[r²SCAN+U] LaZnFeSnO6 in Pc: distance to the next valence band of its spin = 0.00 eV
[r²SCAN+rVV10] C24H20CuN14O6 in P-1: distance to the next valence band of its spin = 0.05 eV, distance to the valence top of the other spin = 0.07 eV
[r²SCAN+U] NaCu2UCl8 in P-1: distance to the next valence band of its spin = 0.14 eV
[r²SCAN+rVV10] LiAgTcBr6 in P-31c: distance to the next valence band of its spin = 0.04 eV
[r²SCAN+rVV10] Fr2U2S5 in Cmce: distance to the next valence band of its spin = 0.05 eV
[r²SCAN+U] CeCm(PO4)2 in I-4m2: distance to the next valence band of its spin = 2.88 eV, distance to the valence top of the other spin = 2.41 eV
[r²SCAN+rVV10] CsRuCl6 in R-3m: distance to the next valence band of its spin = 0.29 eV
[r2SCAN meta-GGA] Ba4IrO6 in R-3c: distance to the next valence band of its spin = 0.00 eV
[r²SCAN+U] Fr2CoO3 in Cmcm: distance to the next valence band of its spin = 0.00 eV
[r²SCAN+U] Mn3(PO4)2 in P-1: distance to the next valence band of its spin = 0.04 eV
[r²SCAN+U+rVV10] WOI3 in P4_2/mnm: distance to the next valence band of its spin = 0.06 eV
[r²SCAN+U] RbRa2Ni2F9 in R3m: distance to the next valence band of its spin = 0.00 eV, distance to the valence top of the other spin = 0.05 eV
[r²SCAN+U] Co3TiO8 in P6_3mc: distance to the next valence band of its spin = 0.00 eV
[r2SCAN meta-GGA] Rb2CeCu3F12 in Cm: distance to the next valence band of its spin = 0.09 eV, distance to the valence top of the other spin = 0.06 eV
[r2SCAN meta-GGA] NaCuHg2F8 in Cmmm: distance to the next valence band of its spin = 0.00 eV
[r²SCAN+U] Sr2LaUO6 in P2_1/c: distance to the next valence band of its spin = 0.00 eV, distance to the valence top of the other spin = 1.32 eV